First-principles data

At the HSE06-D3(BJ)//r2SCAN+rVV10 level, the etch step *ZnBr + HBr(g) → *ZnBr-Br + H (on 1 O) (HBr splitting its H-Br bond; once the site has reacted with 1 HBr) on unpassivated surface of amorphous InGaZnO$_{4}$ (at a site with one Zn that starts bonded to O at 1.95, O at 2.03, O at 2.04 and Br at 2.41 Å, 1.16 nm² cell) (remark: one patch of a glass that a learned potential made) shows a calculated thin-slab energy gap before the reaction step, taking surface states into account of 2.84 eV, a highest occupied level of the slab relative to the vacuum level before reaction of -7.98 eV, an E$_{LUMO}$ − E$_{vac}$ of the slab before reaction of -5.14 eV, a calculated HOMO–LUMO gap of the thin slab at the transition state, including surface states of 2.39 eV and a calculated electronic gap of the thin slab model with surface-bound products, counting surface states of 2.61 eV.
According to r²SCAN, hcp-Ru STGB (11$\bar{2}$1)[1$\bar{1}$00] with B solute (area per solute atom of 0.84 nm²) (remark: not checked against measurements; the host has moments that may be an artifact) has a free-surface segregation energy from an interstitial site in bulk Ru (negative if bound), solute left where the cleavage finds it of -1.62 eV.
At the B2GP-PLYP-D3(BJ)//ωB97X-D3(BJ) level, the gas-phase dissociation c-C4H7F → C4H6F (SMILES F[C]1CCC1) + H (parent molecule: fluorocyclobutane) (remark: not checked against measurements) shows an energy required to break the bond at T = 0 K of 4.14 eV.
According to HSE06-D3(BJ)//r2SCAN+rVV10 with a CCSD(T) cluster correction, the etch step (*Si)SiF3 + H(g) → *Si• + SiHF3(g) (H• breaking the last Si-Si back bond) on Si(111) with one H bonded to every outermost Si atom (1.15 nm^2 surface supercell) (remark: not checked against measurements) has a reaction energy from the separated reactants to the separated products of -1.06 eV, a ΔE from separated reactants to adsorbed products, prior to desorption of -1.27 eV and a desorption energy of the gaseous reaction product of 0.21 eV.
According to LDA, w-GaN:Y with Y at 16.7% of cation sites (ε = -2% (biaxial), (0001) film, Ga$_{40}$Y$_{8}$N$_{48}$ SQS supercell, collective wurtzite-to-wurtzite inversion via the layered-hexagonal geometry) (remark: the same calculation in r2SCAN+rVV10 missed its lab check; real films switch at far lower fields) has an intrinsic E$_{c}$ from the steepest slope of the path (forward) of 46.5 MV/cm and a theoretical intrinsic coercivity from the steepest slope of the polarization-reversal path, backward of 44.7 MV/cm.
According to LAK + Boltzmann transport with a constant mean free path, La2Zn5Sn in Cmcm (r2SCAN structure, axes a < c < b) (remark: the same calculation in r2SCAN missed its lab check; the mean Hall coefficient's sign depends on the scattering that is assumed; so anisotropic that a polycrystal's value can lie far from the mean) has an ordinary Hall coefficient R$_{0}$ at 295 K in a weak field parallel to a (negative for electron-like carriers) of -2.14 ×10⁻¹⁰ m³/C, an ordinary low-field Hall coefficient R$_{H}$ for B ∥ b at 295 K (negative for electrons) of 2.38 ×10⁻¹⁰ m³/C, a normal Hall coefficient at 295 K in a weak magnetic field parallel to c (negative for n-type conduction) of 0.885 ×10⁻¹⁰ m³/C and an orientation-averaged normal Hall coefficient at 295 K (low field, negative for n-type conduction) of 0.375 ×10⁻¹⁰ m³/C.
At the rev-vdW-DF2 level, one Pt atom filling a single Ni vacancy 0.7 Å beneath the Si-terminated (111) facet of NiSi$_{2}$ shows a height of Pt relative to the top atomic plane of the clean surface of -0.60 Å, an off-site displacement of Pt of 0.11 Å, a minimum Pt–Si interatomic distance of 2.43 Å, an atoms-in-molecules (AIM) charge of platinum of -1.85 e and a Δr$_{max}$ (host atoms) of 0.15 Å.
According to RPBE ΔSCF on r2SCAN+rVV10 geometries, an O atom (bonded to C and Si) of intact adsorbed Si(OEt)4 on adsorbate-free Mo(110) (adsorbed at a surface density of 0.89 × 10¹⁴ per cm²) (remark: not checked against measurements; partly dissociated, with a bond stretched by over 18%; the hole is probably overscreened in this small cell) has a core-level O 1s binding-energy shift (relative to O bonded to C and Si in gaseous Si(OEt)4, after adding the adsorbate-free surface's work function) of -0.84 eV.
According to r2SCAN+rVV10, polar orthorhombic (space group No. 29) ZrO$_{2}$ co-substituted with Gd (6.25% of cation sites) and Sc (6.25% of cation sites) plus compensating O-site vacancies (3.12% of O sites) (unstressed, one Zr$_{28}$Gd$_{2}$Sc$_{2}$O$_{62}$ special quasi-random structure, single-domain, long axis labelled 1, positive 3 along the polarization relative to the fluorite parent phase) (remark: not checked against measurements; a more distorted form of the stress-free polar phase is lower) has a C11 of 342 GPa, a C22 of 366 GPa, a C33 of 375 GPa, a C23 of 128 GPa, a C13 of 116 GPa and a C12 of 143 GPa.
According to B2GP-PLYP-D3(BJ)//ωB97X-D3(BJ), electron-impact ion-pair formation from gas-phase CH$_{2}$Cl$_{2}$ giving CH$_{2}$Cl⁺ and Cl⁻ (remark: not checked against measurements) has a thermochemical reaction threshold ΔE(0 K) of 8.45 eV.
At the r2SCAN+rVV10 level, rock-salt MgO with 4 Be for Mg in 16 formula units (one quasi-random cell, (001) film at 0% biaxial strain, space group P1, pseudocubic axes a ≤ b) (remark: not checked against measurements; includes local shifts around the defects) shows an average polar shift of Mg in the a direction of 0.045 Å, a mean polar displacement Δ_Mg along b of 0.050 Å, a site-averaged Mg polar displacement δ$_{c}$ of 0.073 Å and an ionic polarization calculated from formal charges of 51.8 μC/cm².
According to r2SCAN ΔSCF on r2SCAN+rVV10 geometries, a C atom (bonded to 3 H and N; 2.0 Å above the adsorbate-free surface's top heavy atom) of intact adsorbed SiMe3(NMe2) on bare (0001) β-Si$_{3}$N$_{4}$ (adsorbed at a surface density of 0.67 × 10¹⁴ per cm²) (remark: not checked against measurements; the surface is metastable, as it has a lower form; at best metastable, as a reacted form is lower) has a C 1s CLS (reference: C bonded to 3 H and 1 N in gaseous TMSDMA) of 0.25 eV, an initial-state contribution to the C 1s core-level shift relative to C bonded to 3 H and N in gas-phase SiMe3(NMe2) of 1.55 eV and a C 1s final-state shift relative to C bonded to 3 H and N in gas-phase DMATMS of -1.30 eV.
According to B2GP-PLYP-D3(BJ)//ωB97X-D3(BJ), the gas-phase ion-pair formation e⁻ + TiEtCl → TiCl⁻ + C2H5⁺ + e⁻ (remark: not checked against measurements) has a thermochemical reaction threshold ΔE(0 K) of 9.48 eV.
At the r2SCAN-D4//ωB97X-D3(BJ) level, the gas-phase adduct of RhCl3 with SiH4 preceding the silylation step that forms Rh(SiH3)Cl2 and HCl (total electron spin 0) (remark: not checked against measurements; a ground state's spin is unsure) shows a H(298 K) − ΣH(free reactants, 298 K) of -89.4 kJ mol⁻¹.
According to ωB97M-V//ωB97X-D3(BJ), the gas-phase abstraction Ru(PhEt)(chd) + H → Ru(cyclo[C(CH2CH2)CHCHCHCHCH])(chd) + H2 (PhEt: ethylbenzene, chd: 1,3-cyclohexadiene) has a quantum tunnelling correction factor at 100 °C from the Eckart model for the highest transition state of 3.6, a quantum tunnelling correction factor at 200 °C from the Eckart model for the highest transition state of 2.2, a quantum tunnelling correction factor at 300 °C from the Eckart model for the highest transition state of 1.7 and a quantum tunnelling correction factor at 400 °C from the Eckart model for the highest transition state of 1.5.
At the harmonic transition-state theory on rev-vdW-DF2 level, CH$_{3}$CH(CH$_{3}$)OH* → CH$_{3}$CH(CH$_{3}$)O* + H* on N/Ti-terminated TiN(100) (remark: this method missed its lab check on barriers) shows a 200 °C forward rate constant, log10(k/s⁻¹) of 10.1, a 300 °C forward rate constant, log10(k/s⁻¹) of 10.5, a 400 °C forward rate constant, log10(k/s⁻¹) of 10.9, a log10 of the reverse rate constant in s⁻¹ at 300 °C, per site at unit coverages of 7.3 and a log10 of the reactive uptake coefficient per gas-surface collision at T = 300 °C of -0.1.